DFT results

PBE run on SnPbPt2S3Se5, nanosheet (remark: doubtful) finished: conduction band minimum below the vacuum level = 5.18 eV